{"formula": "Rb2NaMoCl6", "sg": "Fm-3m", "case": "(110) surface", "xc": "the study of adsorption in HSE06 (starting from r²SCAN's structures)", "CO adsorption energy (HSE06) [eV]": -0.17}
{"formula": "Cd2CaSb2", "sg": "P-3m1", "case": "(0001) surface plane, slab: large", "xc": "the study of adsorption in HSE06 (starting from r²SCAN's structures)", "CO adsorption energy (HSE06) [eV]": -0.08}
{"formula": "Ca3(BO3)2", "sg": "R-3c", "case": "(0001) surface", "xc": "the study of adsorption in HSE06 (starting from r²SCAN's structures)", "CO adsorption energy (HSE06) [eV]": -0.17, "H2O adsorption energy (HSE06) [eV]": -0.70, "adsorption energy of CO relative to that of H2O at the HSE06 level [eV]": 0.54}
{"formula": "Cs3P2I9", "sg": "P-3m1", "case": "(0001) surface plane", "xc": "the study of adsorption in HSE06 (starting from r²SCAN+rVV10's structures)", "CO adsorption energy (HSE06) [eV]": -0.06}